DFT results

compound  space group  system  functional  remark  result
YSc3In2N6  P-3m1  neutral vacant nitrogen site (next to 3 In and 3 Y), cell size N_atoms = 36  r2SCAN+rVV10  doubtful: the moment doesn't fit the electron count, so bands are partly filled on this k-mesh  M_tot per cell 0.625 μ_B; maximum spin magnetic moment on a single atom 0.048 μ_B
SrB2S4  P2/m  arsenic substitutional on sulfur (site 1 of 2), 1-in-16 replacement  SCAN+rVV10  -  M_tot per cell 1 μ_B; maximum spin magnetic moment on a single atom 0.339 μ_B
Mg2Zn3S2Te3  Cm  neutral vacant zinc site (site 2 of 3), cell size N_atoms = 30  PBEsol  doubtful: the moment doesn't fit the electron count, so bands are partly filled on this k-mesh  M_tot per cell 0.725 μ_B; maximum spin magnetic moment on a single atom 0.080 μ_B
ZrCl2I2  P2/c  neutral vacant iodine site, cell size N_atoms = 30  LDA  -  M_tot per cell 1 μ_B; maximum spin magnetic moment on a single atom 0.414 μ_B
Sr6ZrO8  Fm-3m  phosphorus substitutional on oxygen (6-fold site), x_P = 12.5%  BLYP  -  M_tot per cell 1 μ_B; maximum spin magnetic moment on a single atom 0.663 μ_B
GaAlO3  Cm  mercury substitutional on gallium (site 2 of 3), 1-in-9 replacement  LDA  -  M_tot per cell 1 μ_B; maximum spin magnetic moment on a single atom 0.215 μ_B
orthorhombic barium titanate  -  rubidium substitutional on barium, 1-in-8 replacement  revPBE0  doubtful  M_tot per cell 1 μ_B
Rb2ReCl6  Fm-3m  neutral vacant chlorine site, cell size N_atoms = 36  r2SCAN+D3(BJ)-ATM  not the ground state  M_tot per cell 13 μ_B; maximum spin magnetic moment on a single atom 2.596 μ_B
Sr3NiIrO6  R-3c  In substituting for Ni, 1 in 4  r2SCAN+rVV10  -  M_tot per cell 9 μ_B; maximum spin magnetic moment on a single atom 1.650 μ_B
MgCo6GaC2  Fm-3m  neutral Co-on-Mg antisite, 40-atom cell  HSEsol  doubtful  M_tot per cell 33.65 μ_B
In4Al3P6As  R3m  neutral vacant indium site (site 2 of 4), cell size N_atoms = 42  mBEEF  doubtful: the moment doesn't fit the electron count, so bands are partly filled on this k-mesh  M_tot per cell 1.786 μ_B; maximum spin magnetic moment on a single atom 0.188 μ_B
Ti3InN  Pm-3m  Fe substituting for In, 1 in 8  r2SCAN+rVV10  doubtful: the moment doesn't fit the electron count, so bands are partly filled on this k-mesh  M_tot per cell 5.145 μ_B; maximum spin magnetic moment on a single atom 2.743 μ_B
KNaZn3O4  Cm  neutral vacant zinc site (site 3 of 3), cell size N_atoms = 27  r²SCAN  -  M_tot per cell 2 μ_B; maximum spin magnetic moment on a single atom 0.699 μ_B
CrPO5  Cc  neutral phosphorus-on-chromium antisite, cell size N_atoms = 28  r²SCAN  -  M_tot per cell 3 μ_B; maximum spin magnetic moment on a single atom 0.926 μ_B
SrLa3Zn2  P4/mmm  copper substitutional on zinc, 1-in-8 replacement  HSE06  doubtful  M_tot per cell 2.678 μ_B
SrCaTi2O6  I-42m  neutral Ca vacancy, 40-atom cell  r²SCAN  -  M_tot per cell 2.001 μ_B; maximum spin magnetic moment on a single atom 0.103 μ_B